Q: What does PBEsol on HSE06 geometries give for a Si vacancy (charge 0; 2.5 Å into the Si from the interface; nearest its centre are N at 1.5 Å, Si at 1.8 Å and Si at 2.1 Å) in a stack of Si3N4 on Si(001) (remark: atoms' shifts narrowly missed their lab check; one small model of the interface; atoms move off their sites)?
A: The initial-state N 1s binding-energy shift caused by the defect (one atom 1.5 Å from the defect's centre) is 0.40 eV, the initial-state Si 2p binding-energy shift caused by the defect (one atom 1.8 Å from the defect's centre) is 0.45 eV, the initial-state Si 2p binding-energy shift caused by the defect (one atom 2.1 Å from the defect's centre) is 0.70 eV, the initial-state Si 2p binding-energy shift caused by the defect (one atom 2.4 Å from the defect's centre) is 0.11 eV, the initial-state N 1s binding-energy shift caused by the defect (one atom 2.9 Å from the defect's centre) is 0.48 eV and the initial-state Si 2p binding-energy shift caused by the defect (one atom 3.0 Å from the defect's centre) is 0.63 eV.

Task: estimate the DFT (r2SCAN) result for an unsupported (010) film with a thickness of 0.37 nm, made of orthorhombic Ni2 Si1 in Pnma (2-layer slab) (remark: this method missed its lab check on elements' work functions).
Answer: work function 4.83 eV

Q: What does optB88-vdW//rev-vdW-DF2 give for the reaction Ni(Me-amd)2(g) + 2 HCHO(g) → Ni(s) + 2 C2H2(g) + 4 HCN(g) + 2 CO(g) + 7 H2(g) (Me-amd: N,N'-dimethylacetamidinate) (remark: this method missed its lab check, putting depositions too far uphill)?
A: The electronic reaction energy is 11.77 eV, the reaction free energy with each gas at 1 bar (200 °C) is 1.97 eV, the reaction free energy with each gas at 1 bar (300 °C) is 0.32 eV and the reaction free energy with each gas at 1 bar (400 °C) is -1.35 eV.

Task: estimate the DFT (r2SCAN) result for the bcc Mo Σ9(114)[1-10] symmetric tilt grain boundary containing interstitial O (GB coverage of one O atom per 0.21 nm², uniaxial strain along the GB normal at 0 K with no lateral strain, 36-site bicrystal supercell, shortest dimension 4.5 Å, 14 Å between GBs, zero strain at the solute-free bicrystal length, positive in tension) (remark: not fully relaxed).
Answer: normal stress (at 18% strain) 14.0 GPa

Task: estimate the r2SCAN on HSE06 geometries result for a N_O-N_O pair in ordered Hf0.5Zr0.5O2 in Pc (polar orthorhombic phase, Hf and Zr in alternate (001) planes, charge +1, spin 1/2, on the O site with 1 Hf and 2 Zr at a mean 2.11 Å and the O site with 1 Hf and 2 Zr at a mean 2.11 Å, about C1 symmetry, nucleus: Hf with 6 O at 2.04 to 2.25 Å and 1 N at 2.34 Å, 3.18 Å from the atom with the most spin).
Answer: net spin on the atom (in its Voronoi cell) 0.036 electrons

Task: estimate the r2SCAN on HSE06 geometries result for the point defect Al_Y in cubic Y2O3 (q = +1, S = 1/2, 6-fold coordinated Y site with a mean O–Y distance of 2.28 Å, approximate C1 symmetry).
Answer: net spin on all the Al atoms -0.01 electrons, net spin on all the O atoms 1.04 electrons and net spin on all the Y atoms -0.03 electrons

Task: estimate the RPBE+D4 result for diffusion of the pair of substitutional S and a vacancy on Si sites in bulk tetragonal MoSi2 (remark: the same calculation in r2SCAN missed its lab check).
Answer: migration barrier 1.23 eV

Q: What does r2SCAN+rVV10 give for the band of the rock of CH3 bonded to Si (mixed with the antisymmetric Si-C stretch of CH3 bonded to Si; the 3rd highest in wavenumber of 3 such; 2 modes per cell) at the reacting site after the step Si-H* + SiMe3Cl → Si-SiMe3* + HCl on 2×1-reconstructed (100) face of silicon with one hydrogen atom chemisorbed on every dimer atom (cell area 1.2 nm²) (remark: the product may have lower forms)?
A: The harmonic wavenumber (intensity-weighted mean) is 687 cm-1 and the harmonic wavenumber with D in place of H is 530 cm-1.

Task: estimate the optB86b-vdW on r2SCAN geometries result for In diffusion via vacancies in cubic Ru1 Si1 in Pm-3m (on the Ru sublattice, in a pair with one Ru vacancy) (remark: not checked against measurements; may not be converged with the cell's size).
Answer: solute-vacancy binding energy (positive if they attract) 0.39 eV

Q: What does DFT (r2SCAN) give for an O atom (neighbours Ga at 1.87 Å (which has 5 O), Ga at 2.06 Å (5 O), In at 2.24 Å (5 O), In at 2.51 Å (6 O)) in In-Ga-O in the amorphous phase (In:Ga at. ratio 1:2) (melt-quench model no. 5, without defects) (remark: not checked against measurements; a learned potential made the glass)?
A: The initial-state O 1s binding-energy shift (relative to its element's mean in the defect-free film) is -0.19 eV.

Task: estimate the hybrid DFT (HSE06) result for a Zn_In-Zn_In pair in cubic In2O3 (most favourable atomic arrangement for each defect charge) (remark: the pair may not be bound; its two charges lie on unlike sites or axes; not checked against measurements).
Answer: transition level above valence band (0/-2) 1.70 eV, pressure coefficient of the transition level's height above the valence band (0/-2) 3 meV/GPa and pressure coefficient of the transition level's depth below the conduction band (0/-2) 35 meV/GPa

Task: estimate the DFT (r2SCAN) result for an O atom (bonded to 1 Ga and 3 Zn; 2.48 Å from the defect) at an O vacancy with one H 3.9 Å away (charge -1; as H on metal; the missing O was bonded to 1 In and 2 Ga; the metals nearest to the vacant site are In at 1.4 Å, Ga at 1.7 Å, Zn at 2.2 Å, Ga at 2.8 Å and Zn at 3.6 Å) in amorphous In-Ga-Zn-O (In:Ga:Zn = 1:2:1) (remark: not checked against measurements; a learned potential made the glass; metals trap two of the electrons, and in HSE06 such forms are almost never as stable as charge +1; without the cell's charged background, about 0.2 eV higher per unit of positive charge; with the core hole its sign may differ).
Answer: initial-state O 1s binding-energy shift (relative to its element's mean in the defect-free film) 0.30 eV and initial-state O 1s binding-energy shift (relative to the same atom without the defect) -0.02 eV

Task: estimate the LC-ωPBE-D3(BJ)/SMD//B3LYP-D4 result for the aqueous cleavage of the Si-N bond of Si(NH2)2(OH)-NHSiH3 (a cluster model of silicon nitride) by OH⁻ (2 further explicit waters, etchant at 1 mol/L, associative path) (remark: this method missed its lab check; ωB97M-V's Si-N barriers are far below those from measured etch rates).
Answer: Gibbs energy barrier at 25 °C (largest rise from the reactants or any minimum reached first) 65.4 kJ/mol and log10 of the Eyring rate per bond in s⁻¹ (25 °C, 1 mol/L of etchant) 1.3

Q: What does hybrid DFT (HSE06) give for a Mg_Ga-Mn_Ga pair in wurtzite GaN in P6_3mc (charge -1, spin 2, about Cs symmetry, nucleus: Mn with 4 N at 1.89 to 2.02 Å, part of the defect and with the most spin)?
A: The net spin on the atom (in its Voronoi cell) is 3.821 electrons, the net s spin on the atom (in its PAW sphere) is 0.024 electrons, the net p spin on the atom (in its PAW sphere) is 0.051 electrons and the net d spin on the atom (in its PAW sphere) is 3.656 electrons.

Task: estimate the r2SCAN+rVV10 result for the reaction F* + H* → HF(g) (recombinative desorption) at neighbouring atoms of two dimers in one row (Ge-F and Ge-H) on otherwise clean germanium (001)-(2×1) surface (2.56 nm² surface cell).
Answer: zero-point correction to the activation barrier -0.09 eV and zero-point correction to the reaction energy (to the separated products) -0.01 eV

Task: estimate the DFT (r2SCAN) result for an In atom (bonded to 5 O; 3.63 Å from the defect) at an O vacancy holding two H (charge 0; as two H on metals; the missing O was bonded to 1 In and 2 Zn; nearest metals Zn at 1.9 Å, In at 2.1 Å, Zn at 2.1 Å, Zn at 2.8 Å and Zn at 3.0 Å) in amorphous In-Ga-Zn-O (In:Ga:Zn = 5:1:6) (remark: not checked against measurements; a learned potential made the glass; includes a lasting rearrangement of the glass; with the core hole its sign may differ).
Answer: initial-state In 1s binding-energy shift (relative to its element's mean in the defect-free film) 0.62 eV and initial-state In 1s binding-energy shift (relative to the same atom without the defect) 0.00 eV

Task: estimate the G0W0@ωB97X-D3(BJ)//ωB97X-D3(BJ) result for gaseous GeCl2(py) (name: dichloro(pyridine)germanium).
Answer: binding energy of occupied level 13 (counted from the highest, with levels of like energy grouped) 16.8 eV, binding energy of occupied level 14 (counted from the highest, with levels of like energy grouped) 17.1 eV, binding energy of occupied level 15 (counted from the highest, with levels of like energy grouped) 17.4 eV and binding energy of occupied level 16 (counted from the highest, with levels of like energy grouped) 19.0 eV

Q: What does DFT (r2SCAN) give for an O vacancy near the Al2O3/cation-terminated In0.5Ga0.5As(001) interface (2.0 Å into the amorphous Al2O3 from interface 1, the upper cation-terminated (001) face of In0.5Ga0.5As against Al2O3, total charge +2, reaction: H in the O vacancy + H on a nearby anion → the vacancy + H2) (remark: one path at one site in one model; not checked against measurements)?
A: The forward barrier is 1.50 eV, the reverse barrier is 0.92 eV and the reaction energy (final less initial state) is 0.58 eV.

Task: estimate the PBEsol (partly with r2SCAN force constants) + T-matrix and Boltzmann transport result for interstitial Ni in 4H-SiC in P63mc (4H polytype, charge +1, 1 unpaired electron, no free-carrier scattering, 1e20 defects/cm³, averaged over directions) (remark: the same calculation in r2SCAN missed its lab check on dopants that give free carriers; the defect's scattering is probably a little low; leaves out scattering by the defect's spin or reorientation; rough, as its electronic state depends on the k-points; sensitive to a small gap between the defect's levels).
Answer: reduction of the lattice thermal conductivity at 300 K 60 % and added thermal resistivity at 300 K 3.6 m K/kW

Q: What does HSE06 on r2SCAN geometries give for a Zn atom (bonded to 4 O; 3.65 Å from the defect) at interstitial H (charge +1; as a hydroxyl; nearest metals Zn at 2.3 Å, Zn at 2.4 Å, Ga at 2.5 Å, Zn at 2.5 Å and Zn at 2.5 Å) in Ga-Zn-O in the amorphous phase (Ga:Zn at. ratio 1:2) (remark: such values missed their lab check; a learned potential made the glass)?
A: The quadrupole coupling C_Q of ⁶⁷Zn is 20.0 MHz.

Task: estimate the r2SCAN+rVV10 result for Hf0.5Zr0.5O2:(La,Ta) in the polar Pca2₁ phase, on 6.25% and 6.25% of cation sites respectively (uniform cation-plane-crossing switching path through Pbcm (oxygen crosses), (001) film, ε_biax = 0%, one quasirandom Hf14Zr14La2Ta2O64 cell) (remark: this method missed its lab check; real films switch at far lower fields).
Answer: intrinsic coercive field from the path's steepest slope (forward) 15.8 MV/cm and intrinsic coercive field from the path's steepest slope (backward) 15.3 MV/cm

Task: estimate the RPBE ΔSCF on r2SCAN+rVV10 geometries result for a surface Ti atom (bonded to 5 N, and to C of the adsorbate; 0.1 Å above the adsorbate-free surface's top heavy atom) beside the adsorbed product of the step GaMe3 → GaMe2* + Me* on bare TiN (100) substrate (coverage = 0.86/nm2) (remark: its lab check passed, but had no case like this; the program warned about the relaxation's electronic state; its calibration, in a metal, may not carry over; the product may have lower forms).
Answer: core-level Ti 2p3/2 binding energy (from the Fermi level, calibrated to one measured line) 455.06 eV

Q: What does HSE06 on r2SCAN+rVV10 geometries give for wurtzite ZnO with Be on 25% of the cation sites ((0001) film at 0% biaxial strain, one quasi-random Zn36Be12O48 cell, lowest unconstrained path found for polarization reversal in 48 formula units)?
A: The calculated band gap (at the transition state) is 3.25 eV.

Task: estimate the DFT (r2SCAN) result for an O atom (bonded to 2 Ga and 1 Zn; 3.39 Å from the defect) at an O vacancy (charge 0; the missing O was bonded to 3 Ga; nearest metals Ga at 1.5 Å, Ga at 1.7 Å, Ga at 2.4 Å, Ga at 3.1 Å and Ga at 3.4 Å) in Ga-Zn-O in the amorphous phase (Ga:Zn at. ratio 5:1) (remark: not checked against measurements; a learned potential made the glass; with the core hole its sign may differ).
Answer: initial-state O 1s binding-energy shift (relative to its element's mean in the defect-free film) -0.14 eV and initial-state O 1s binding-energy shift (relative to the same atom without the defect) 0.05 eV